First-principles data

[DFT (r2SCAN)] interstitial molecular N2 in amorphous indium zinc oxide (In:Zn = 1:3), charge 0, as an N2 molecule, with N bonded to no metal, and N bonded to Zn at 2.26 Å (remark: a learned potential made the glass): N–N bond length = 1.101 angstrom, highest local vibrational mode frequency of the defect (harmonic, frozen host) = 2292 1/cm, mean Bader charge on those nitrogen atoms = -0.07 e
[r2SCAN+rVV10] a-SiO2 with an OH site density of 4.1 sites/nm², trimethylaluminium adsorbed on a full inhibitor layer of (dimethylamino)trimethylsilane (bound by SiMe3(NMe2) + H* → SiC3H9* + C2H7N; 2.8 per nm²), supercell area of 1.45 nm² (remark: not checked against measurements; one patch of a glass that a learned potential made; the slab has a lower form): molecular adsorption energy (negative if bound) = -0.56 eV
[r2SCAN+rVV10] perovskite BaSnO3, (111) film at -2% biaxial strain, space group R-3m (remark: not checked against measurements): average length of the bonds to barium = 2.886 angstrom, shortest Ba bond length = 2.856 angstrom, effective number of neighbours coordinating barium = 12.0, greatest distance of any Ba atom from its ideal site = 0.00 angstrom, average length of the bonds to tin = 2.042 angstrom, shortest Sn bond length = 2.042 angstrom
[ωB97M-V//ωB97X-D3(BJ)] the gas-phase dissociative ionization e⁻ + InH2(SMe) → InH2⁺ + SMe + 2 e⁻ (remark: not checked against measurements): thermodynamic energy threshold E_thr at 0 K = 9.76 eV
[transition-state theory on rev-vdW-DF2//r2SCAN+rVV10] a-Al2O3 with an OH site density of 7.2 sites/nm², isopropoxodimethylaluminium adsorbed on a full inhibitor layer of (dimethylamino)trimethylsilane (bound by SiMe3(NMe2) + H* → SiC3H9* + C2H7N; 2.7 per nm²), 1.11 nm² supercell, gas pressure 10 Pa (remark: not checked against measurements; one patch of a glass that a learned potential made; the slab has a lower form; with estimated vibrations): log10 of the fractional coverage of physisorbed or chemisorbed intact molecules in equilibrium with the gas at 250 °C, not counting reactions = -9.5
[LAK on r2SCAN geometries] amorphous phase of In-Ga-Zn-O with 2:2:1 cation stoichiometry, In atom (bonded to 5 O; 3.01 Å from the defect) at interstitial H (charge -1; as a hydroxyl; nearest metals Zn at 2.5 Å, In at 2.6 Å, In at 2.6 Å, Zn at 2.9 Å and Ga at 3.0 Å) (remark: such values missed their lab check, which had only other elements; a learned potential made the glass; metals trap two of the electrons, and in HSE06 such forms are almost never as stable as charge +1; includes a lasting rearrangement of the glass): ¹¹⁵In nuclear quadrupole coupling constant (C_Q) = -151 MHz
[rev-vdW-DF2] c-CCCCHCH/Ru(10-15) (remark: this method missed its lab check): E_f (vs. CH4(g), H2(g)) = 5.37 eV
[HSE06 on r2SCAN geometries] underdense amorphous InGaZnO4 of density 5.53 g/cm³, O atom (of a hydroxyl; neighbours Zn at 1.93 Å (which has 4 O), Zn at 1.98 Å (5 O); H at 0.973 Å; 0.97 Å from the defect) at interstitial H (charge -1; as a hydroxyl; nearest metals Zn at 2.4 Å, Zn at 2.6 Å, In at 2.8 Å, Zn at 3.2 Å and In at 3.3 Å) (remark: such values missed their lab check; a learned potential made the glass; metals trap two of the electrons, and in HSE06 such forms are almost never as stable as charge +1): ¹⁷O C_Q = -6.29 MHz, ηQ = 0.68
[B3LYP-D4/C-PCM] HF2⁻ attack on a Si(NH2)3-NHSi(CH3)3 cluster representing SiCN with Si–N bond rupture in aqueous medium, 1 M etchant, 3 more waters treated explicitly, associative channel (remark: this method missed its lab check; probably overstates the barrier, as another protonated group would leave first; ωB97M-V's Si-N barriers are far below those from measured etch rates): increase in Gibbs energy at 25 °C across the pair of points setting the barrier in ωB97M-V = 39.3 kJ mol⁻¹
[DFT (r2SCAN)] MgO (Fm-3m), B on Mg's site next to a vacancy of O, charge +3, Cs symmetry, local vibrational mode: the 4th highest of 4 (remark: its lab check passed, but had no case like this): wave number within the harmonic approximation = 755 1/cm, harmonic vibrational frequency with the defect's ¹¹B replaced by ¹⁰B = 777 1/cm
[DD-RSH-CAM] YAl3N4 (Cm), Fe on Al's site, an ordered alloy, on the 2a site with 4 N neighbours at a mean 1.96 Å (remark: this method missed its lab check on levels): zero-phonon line for hole capture in charge state -1 = 2.96 eV, Franck–Condon shift for hole capture at charge -1 = 0.88 eV, mean phonon energy of the q → q + 1 hole-capture transition with q = -1 = 68 meV, lower limit of the Huang-Rhys parameter for hole capture at q = -1 = 12.9, classical activation energy for non-radiative capture of a hole by the defect with charge -1 = 1.22 eV, emission peak energy for radiative hole capture in charge state -1 = 2.08 eV
[DFT (r2SCAN)] gallium zinc oxide (amorphous, 1 Ga per 1 Zn), O atom (bonded to 2 Ga and 1 Zn; 2.24 Å from the defect) at an O vacancy holding one H (charge -1; as H on metal; the missing O was bonded to 2 Ga and 2 Zn; nearest metals Zn at 1.9 Å, Ga at 2.1 Å, Ga at 2.1 Å, Zn at 2.2 Å and Zn at 3.2 Å) (remark: such values missed their lab check; a learned potential made the glass; metals trap two of the electrons, and in HSE06 such forms are almost never as stable as charge +1): ¹⁷O C_Q = 5.53 MHz, ηQ = 0.69
[CCSD(T)//PBE0-D3(BJ)] the gas-phase reaction Si2H6 → SiH3SiH + H2 (remark: not checked against measurements): ΔH_rxn at 298 K = 232.9 kJ mol⁻¹
[r2SCAN+rVV10] In,Ta-codoped polar orthorhombic Hf0.5Zr0.5O2 (Pca2₁) with 6.25% In and 6.25% Ta on the cation sites, 0 GPa, Hf14Zr14In2Ta2O64 quasirandom supercell, single configuration, single domain, 1-axis on the long axis, 3-axis on the polarization vector as defined from cubic fluorite (remark: not checked against measurements): second-order elastic constant C11 = 373 GPa, second-order elastic constant C22 = 397 GPa, second-order elastic constant C33 = 383 GPa, second-order elastic constant C23 = 131 GPa, second-order elastic constant C13 = 108 GPa, second-order elastic constant C12 = 147 GPa
[LAK on r2SCAN geometries] amorphous In-Ga-Zn oxide (In:Ga:Zn = 10:1:1), In atom (bonded to 5 O at 2.08 to 2.19 Å) (the lower in coupling of 2 such), defect-free, quenched sample 4 (remark: such values missed their lab check, which had only other elements; a learned potential made the glass; the sign means little, as η is near 1): ¹¹⁵In nuclear quadrupole coupling constant (C_Q) = 188 MHz
[RPBE//rev-vdW-DF2] scission of CH3C(O)CHCCH2* into CH3CCHCCH2* and O* on the (011) face of PtSi terminated by Si (axes b < a < c) (remark: not checked against measurements; the surface itself rearranges): ΔrE for separately adsorbed species = -0.16 eV
[harmonic transition-state theory on optB88-vdW//rev-vdW-DF2] the reaction Ta(CH3O)3(NH2)* → Ta(CH3OH)(CH3O)2(NH)* on N-terminated ε-TaN(10-11) (remark: the same calculation in rev-vdW-DF2 missed its lab check on barriers): log10 kf(200 °C) in s⁻¹ = 1.6, log10 kf(300 °C) in s⁻¹ = 3.7, log10 kf(400 °C) in s⁻¹ = 5.2, log10 of the reverse rate coefficient in s⁻¹ at 300 °C = 10.1
[HSE06 (relaxed in HSE06)] O_i in a-In-Ga-Zn-O (In:Ga:Zn = 3:2:1), site mean, EF set to the CBM, μ = ½E(O2) (remark: a learned potential made the glass; not checked against measurements, and a related check on crystals missed): defect formation energy E^f[X^q] for q = 0 = 0.90 eV, defect formation energy E^f[X^q] for q = -1 = 0.46 eV, defect formation energy E^f[X^q] for q = -2 = -0.79 eV
[LAK] IrMg3 (#185), r2SCAN-optimized geometry: ρλ along the a axis at constant λ = 17.7 ×10⁻¹⁶ Ω m², c-axis ρ₀λ figure of merit in the constant-mean-free-path approximation = 16.1 ×10⁻¹⁶ Ω m², resistivity scaling figure of merit ρλ (constant-λ approximation, from orientation-averaged σ) = 17.1 ×10⁻¹⁶ Ω m²
[r2SCAN on HSE06 geometries] c-Si, manganese interstitial defect, q = 0, S = 3/2, approximately C_3v symmetry: spin population summed over all Mn atoms = 3.19 electrons, spin population summed over all Si atoms = -0.19 electrons
[r2SCAN + transition-state theory with a kT/h prefactor] C dangling bond back-bonded to three Si atoms near the interface of SiO2 on the polar (0001) and (000-1) faces of 4H-SiC, 0.8 Å into the 4H-SiC from interface 2, the C face, (000-1), of 4H-SiC against SiO2, total charge 0, reaction: C-H + HF → C-F + H2 (remark: one path at one site in one model; not checked against measurements): decadic logarithm of the forward rate constant in 1/s, corrected for zero-point energy, at 125 °C = -51.2, decadic logarithm of the forward rate constant in 1/s, corrected for zero-point energy, at 400 °C = -24.8, log10 of the ZPE-corrected reverse rate constant in s⁻¹ at 125 °C = -26.0, log10 of the ZPE-corrected reverse rate constant in s⁻¹ at 400 °C = -9.8
[RPBE] a Si dangling bond (backed by two O and one Si) near the interface of SiO2 on Si0.75Ge0.25(110) strained to Si, 1.4 Å into the amorphous SiO2 from interface 1, total charge 0, reaction: Si• + H2 → Si-H + H (remark: one path at one site in one model; the released atom ends up bonded, not free; the same calculation in HSE06 missed its lab check): energy barrier from the initial state to the transition state = 1.04 eV, activation energy of the reverse reaction = 1.01 eV, ΔE_rxn = 0.03 eV
[LAK on r2SCAN geometries] amorphous In-Ga-Zn oxide (In:Ga:Zn = 3:1:1), O atom (bonded to 1 In and 3 Zn; 2.66 Å from the defect) at an O vacancy holding one H (charge +1; as H on metal; the missing O was bonded to 1 In and 3 Zn; nearest metals In at 2.0 Å, Zn at 2.1 Å, Zn at 2.2 Å, Zn at 2.7 Å and Zn at 3.2 Å) (remark: such values missed their lab check; a learned potential made the glass): ¹⁷O C_Q = 1.82 MHz
[r2SCAN+rVV10] unsupported (100) nanosheet comprising 5 cationic layers of orthorhombic Pca21-ZrO2, polar axis [001], no adsorbates (remark: not checked against measurements; it may have no barrier to the lower form; only metastable): polar displacement ratio u_mid/u_bulk (mid-film component along u_bulk) = 65 %, magnitude of the in-plane cation–anion polar displacement at the film center = 0.189 angstrom, absolute value of the out-of-plane polar displacement u_OOP (cations relative to anions, slab centre) = 0.000 angstrom
[DFT (r2SCAN)] Mn segregated at the Σ9 (221)[1-10] symmetric tilt grain boundary in fcc Rh, Rh-site substitution at the loosest site, GB area per solute 0.87 nm² (remark: this method missed its lab check): segregation energy from substitutional solution in bulk rhodium (negative when the solute is bound) = -0.04 eV
[DFT (LDA)] w-AlN:Sc with Sc at 41.7% of cation sites, (0001) growth plane, +2% biaxial strain, one quasi-random Al28Sc20N48 simulation cell, free of domain walls (remark: not checked against measurements; functionals disagree widely): clamped-film piezoelectric coefficient d33,f along the film normal = 55.58 pm/V
[LAK on r2SCAN geometries] amorphous phase of In-Ga-Zn-O with 1:3:6 cation stoichiometry, Ga atom (bonded to 5 O; 3.49 Å from the defect) at interstitial H (charge -1; as H on metal; nearest metals Ga at 1.6 Å, Zn at 1.9 Å, Ga at 2.5 Å, Zn at 3.2 Å and Zn at 3.5 Å) (remark: such values missed their lab check; a learned potential made the glass; usually not the lowest form at this charge; the sign means little, as η is near 1): ⁷¹Ga quadrupole coupling C_Q (eQV_zz/h) = -12.6 MHz
[DFT-PBEsol] 5-atom aluminum nucleus on clean TiN(111) (Ti-terminated), putative global minimum, unreacted with the surface (remark: the same calculation in r2SCAN+rVV10 missed its lab check; includes a change of the slab's own moment; a larger cell may hold a lower, longer shape; the program warned about an electronic state; the slab's magnetism may be an artefact): dissociation energy for loss of one atom as an isolated adatom = 1.01 eV
[CCSD(T)//ωB97X-D3(BJ)] gas-phase reaction e + WCl2 → WCl + Cl⁺ + 2e (remark: not checked against measurements; a ground state's spin is unsure): thermodynamic energy threshold E_thr at 0 K = 17.38 eV
[r2SCAN+rVV10] GeCl4(ads) on Si0.5Ge0.5(100)-(2×1)-H, with two H per dimer, one on each atom, non-dissociative adsorption, θ = 0.82 nm⁻² (remark: one random arrangement of the alloy; at best metastable, as a reacted form is lower in r2SCAN+rVV10): shortest nonbonded Ge···H distance between adsorbate Ge and surface H = 3.06 angstrom, largest Δr(Ge–Cl) upon adsorption = 0.007 angstrom
[DD-r2SCAN] alpha-GaN, lithium–vacancy complex (Li_Ga–V_N), N↑ − N↓ equivalent to 0 μB at q = +1 and 1 μB at q = 0 (remark: one charge is never the lowest (negative U)): (+1/0) defect level above the top of the valence band = 1.59 eV, (+1/0) defect level below the bottom of the conduction band = 2.10 eV
[PBE0-D3(BJ)/SMD//B3LYP-D4] wet chemical oxidation of the Ge-Si bond in SiGe (cluster model Ge(SiH3)(OH)2-SiH3) by aqueous H2O2, 1 further explicit water, etchant at 1 mol/L, multistep oxidation (remark: this method missed its lab check): relative free energy of the product complex (PC) at 25 °C, with the sum of the isolated reactants set to zero = -424.2 kJ mol⁻¹